Computed values

When the gas-phase proton-transfer reaction W(OH)₃F₃ + H₂O → W(OH)₄F₂ + HF is calculated with CCSD(T)//ωB97X-D3(BJ) (remark: the same calculation in ωB97M-V missed its lab check on activation energies; its basis overbinds saddles with such heavy atoms, so the barrier is probably too low), the enthalpy of activation at 298 K (singlet pathway, from separated reactants) is 50.9 kJ mol⁻¹.
We ran PBE0-D3(BJ)//ωB97X-D3(BJ) on the gas-phase insertion SiH(N(CH3)2)3 + GeH2 → CH3N(CH3)Si(GeH3)(N(CH3)2)N(CH3)CH3 (remark: the same calculation in ωB97M-V missed its lab check on activation energies) and found that its enthalpy of activation at 298 K (singlet pathway, from separated reactants) is -58.1 kJ mol⁻¹.
We ran CCSD(T)//ωB97X-D3(BJ) on the ligand-exchange pathway from GeH₄ + BCl₃ to GeH₃Cl + BHCl₂ in the gas phase (remark: not checked against measurements; its basis overbinds saddles with such heavy atoms, so the barrier is probably too low) and found that its enthalpy of activation at 298 K (singlet pathway, from separated reactants) is 111.9 kJ mol⁻¹.
When the gas-phase silylation SiH2I2 + SiH2Cl2 → SiH2ISiHCl2 + HI is calculated with CCSD(T)//ωB97X-D3(BJ) (remark: not checked against measurements; its basis overbinds saddles with such heavy atoms, so the barrier is probably too low), the enthalpy of activation at 298 K (singlet pathway, from separated reactants) is 220.0 kJ mol⁻¹.
We ran PW6B95-D3(BJ)//ωB97X-D3(BJ) on the gas-phase ligand exchange Ni(dmap)2 + SiH(CH3)3 → NiH(dmap) + Si(CH3)3(OCH(CH2N(CH3)2)(CH3)) (dmap: 1-dimethylamino-2-propoxide) (remark: not checked against measurements) and found that its enthalpy of activation at 298 K (singlet pathway, from separated reactants) is 69.8 kJ mol⁻¹.
When the gas-phase protolysis NbH3Cp2 + HCOOH → NbH3(HCOO)Cp + CpH is calculated with ωB97M-V//ωB97X-D3(BJ) (remark: this method missed its lab check on activation energies; part of the path wasn't followed, so the barrier may be higher), the enthalpy of activation at 298 K (singlet pathway, from separated reactants) is 161.0 kJ mol⁻¹.
We ran ωB97M-V//ωB97X-D3(BJ) on the vapor-phase conversion of PtF₆ to Pt(N(CH₃)₂)F₅ by protonolysis with HN(CH₃)₂ (byproduct HF) (remark: this method missed its lab check on activation energies; strong spin-orbit coupling is left out) and found that its TS enthalpy relative to isolated reactants (triplet surface, T = 298 K) is -136.9 kJ mol⁻¹.
We ran PW6B95-D3(BJ)//ωB97X-D3(BJ) on the gas-phase ligand metathesis Nb(N(CH₃)₂)5 + Si₂H₆ → NbH(N(CH₃)₂)4 + CH₃N(CH₃)SiH₂SiH₃ (remark: not checked against measurements) and found that its enthalpy of activation at 298 K (singlet pathway, from separated reactants) is 36.7 kJ mol⁻¹.
When the ligand-exchange pathway from Sn(CH₃)Cl₃ + Al(CH₃)₃ to Sn(CH₃)₂Cl₂ + Al(CH₃)₂Cl in the gas phase is calculated with r2SCAN-D4//ωB97X-D3(BJ) (remark: not checked against measurements), the enthalpy of activation at 298 K (singlet pathway, from separated reactants) is -8.8 kJ mol⁻¹.
We ran PBE0-D3(BJ)//ωB97X-D3(BJ) on the gas-phase protolysis GeH2F2 + HF → GeHF3 + H2 (remark: the same calculation in ωB97M-V missed its lab check on activation energies) and found that its enthalpy of activation at 298 K (singlet pathway, from separated reactants) is 128.0 kJ mol⁻¹.
We ran r2SCAN-D4//ωB97X-D3(BJ) on the gas-phase proton-transfer reaction WO(CH₃O)₂Cl₂ + CH₃OH → WO(CH₃O)₃Cl + HCl (remark: the same calculation in ωB97M-V missed its lab check on activation energies; the saddle lies below the separated products) and found that its enthalpy of activation at 298 K (singlet pathway, from separated reactants) is -19.8 kJ mol⁻¹.
We ran r2SCAN-D4//ωB97X-D3(BJ) on the gas-phase proton-transfer reaction MoCl₅ + PH₃ → Mo(PH₂)Cl₄ + HCl (remark: the same calculation in ωB97M-V missed its lab check on activation energies) and found that its enthalpy of activation at 298 K (doublet pathway, from separated reactants) is 48.9 kJ mol⁻¹.
We ran ωB97M-V//ωB97X-D3(BJ) on the gas-phase proton-transfer reaction Rh(CH₂CHCH₂)(CO)₂ + HBr → RhBr(CO)₂ + CH₃CHCH₂ (remark: this method missed its lab check on activation energies) and found that its enthalpy of activation at 298 K (singlet pathway, from separated reactants) is 47.4 kJ mol⁻¹.
When the gas-phase proton-transfer reaction W(OH)Cl₅ + H₂O → W(OH)₂Cl₄ + HCl is calculated with ωB97M-V//ωB97X-D3(BJ) (remark: this method missed its lab check on activation energies), the enthalpy of activation at 298 K (singlet pathway, from separated reactants) is 59.4 kJ mol⁻¹.
We ran PW6B95-D3(BJ)//ωB97X-D3(BJ) on the gas-phase ligand exchange Ti(CH3)Cl3 + SiH2I2 → Ti(CH3)Cl2I + SiH2ClI (remark: not checked against measurements) and found that its enthalpy of activation at 298 K (singlet pathway, from separated reactants) is 81.5 kJ mol⁻¹.
When the gas-phase ligand exchange SiHCl(CH3)2 + SiH4 → SiH2ClCH3 + SiH3CH3 is calculated with PW6B95-D3(BJ)//ωB97X-D3(BJ) (remark: not checked against measurements), the enthalpy of activation at 298 K (singlet pathway, from separated reactants) is 259.1 kJ mol⁻¹.
We ran PBE0-D3(BJ)//ωB97X-D3(BJ) on the gas-phase proton-transfer reaction AlH(CH₃)₂ + CH₃CH₂OH → Al(CH₃CH₂O)(CH₃)₂ + H₂ (remark: the same calculation in ωB97M-V missed its lab check on activation energies) and found that its enthalpy of activation at 298 K (singlet pathway, from separated reactants) is -44.3 kJ mol⁻¹.
We ran r2SCAN-D4//ωB97X-D3(BJ) on the gas-phase protolysis TaH2Cp2F + HF → TaHCp2F2 + H2 (remark: the same calculation in ωB97M-V missed its lab check on activation energies) and found that its enthalpy of activation at 298 K (singlet pathway, from separated reactants) is 25.6 kJ mol⁻¹.
We ran PW6B95-D3(BJ)//ωB97X-D3(BJ) on the gas-phase proton-transfer reaction GeH₃I + HI → GeH₂I₂ + H₂ (remark: the same calculation in ωB97M-V missed its lab check on activation energies) and found that its enthalpy of activation at 298 K (singlet pathway, from separated reactants) is 138.3 kJ mol⁻¹.
We ran PBE0-D3(BJ)//ωB97X-D3(BJ) (ωB97X-V for some structures) on the gas-phase protolysis Ru(CH3)Cp(CO)2 + HCOOH → Ru(HCOO)(CH3)(CO)2 + CpH (remark: the same calculation in ωB97M-V missed its lab check on activation energies; part of the path wasn't followed, so the barrier may be higher) and found that its enthalpy of activation at 298 K (singlet pathway, from separated reactants) is 133.9 kJ mol⁻¹.
We ran r2SCAN-D4//ωB97X-D3(BJ) on the insertion reaction Pt(CH₃)₂(CO)₂ + SiCl₂ → Pt(SiCl₂CH₃)(CH₃)(CO)₂ in the gas phase (remark: the same calculation in ωB97M-V missed its lab check on activation energies) and found that its enthalpy of activation at 298 K (singlet pathway, from separated reactants) is -36.2 kJ mol⁻¹.
When the vapor-phase conversion of HfI₄ to Hf(CH₃CH(CH₃)O)I3 by protonolysis with CH₃CH(CH₃)OH (byproduct HI) is calculated with ωB97M-V//ωB97X-D3(BJ) (remark: this method missed its lab check on activation energies), the enthalpy of activation at 298 K (singlet pathway, from separated reactants) is -8.7 kJ mol⁻¹.
We ran r2SCAN-D4//ωB97X-D3(BJ) on the reaction of SiF₄ with SiH₂Cl₂ to form SiHCl₂SiF₃ and HF in the gas phase (remark: not checked against measurements) and found that its enthalpy of activation at 298 K (singlet pathway, from separated reactants) is 280.3 kJ mol⁻¹.
When the gas-phase proton-transfer ligand exchange between WO₂Cl₂ and CH₃C(O)OH forming WO₂(CH₃C(O)O)Cl + HCl is calculated with PW6B95-D3(BJ)//ωB97X-D3(BJ) (remark: the same calculation in ωB97M-V missed its lab check on activation energies; a lower saddle may exist), the enthalpy of activation at 298 K (singlet pathway, from separated reactants) is 24.2 kJ mol⁻¹.